Simulation summary

GeSe2 (germanium diselenide) (#140) was studied in HSE06, where its theoretical band gap equals 0.00 eV. Measurements on GeSe2 (amorphous) find an optical gap of 2.1 eV (298 K).

Within r2SCAN, LaInSi2 (P-3m1) is found to have a theoretical band gap of 0.00 eV.

Within LAK, Ag3AuO2 (R-3m) is found to have a theoretical band gap of 0.74 eV.

Within HSE06, TaMo5Pt2 (P-4m2) is found to have a theoretical band gap of 0.00 eV.